At the PBEsol level, β-SrSi2 [No. 141] (+0.75% biaxial strain in the (001) plane) shows a computed band gap of 0.00 eV. When unstrained SrSi2 (SrSi2 type, P4332) is measured, the band gap is 0.04 eV (thermal gap from carrier density at 180-300 K, Hall carrier density).
According to PET-OMat-S (machine-learned potential), monoclinic MoWSi4 [No. 3] has a formation energy per atom of -0.36 eV per atom.
According to PBE, cubic BP (+1.5% biaxial strain in the (001) plane) has an E(ε) − E(0) of 6.112 meV atom⁻¹ and an average in-plane normal stress (+ tensile, − compressive) of 5.419 GPa.
According to rev-vdW-DF2, cubic TiPbO3 (at 5 GPa) has a computed smallest direct gap of 1.596 eV.
At the HSE06@PBE level, an ultrathin sheet of GeYSbSe4 (on the lattice of GeBiSbSe4) shows a computed band gap of 1.66 eV.
At the PBE+D3(BJ) level, ZnCl2 [R-3m] (at 1 GPa) (remark: without LO-TO splitting) shows a highest Γ-point phonon frequency of 262 cm-1.
At the LDA level, tetragonal Al2AsSb [No. 115] (-2% uniaxial strain along [100]) shows an average volume per atom of 25.0 Å³/atom.
At the r2SCAN level, orthorhombic TiSiCSn [No. 25] (remark: doubtful: it includes the strain energy of another functional's geometry) shows a formation energy per atom of 0.38 eV per atom.
At the PBEsol level, tetragonal MoW3O12 [No. 107] (-2% biaxial strain in the (001) plane) shows an average volume per atom of 13.7 Å³/atom.
At the SevenNet-l3i5 (machine-learned potential) level, Li2GaAlO4 [C2/m] (-1% biaxial strain in the (001) plane) shows an average volume per atom of 8.7 Å³/atom.
At the HSE06 level, an ultrathin sheet of CrSe2 shows a maximum local spin moment of 3.051 μ_B.
According to HSE03, hexagonal Al3ScC3 [No. 194] (-0.5% uniaxial strain along [0001]) (remark: doubtful: the step to a band edge, which was taken from another method's bands, may not hold here) has a computed smallest direct gap of 2.172 eV.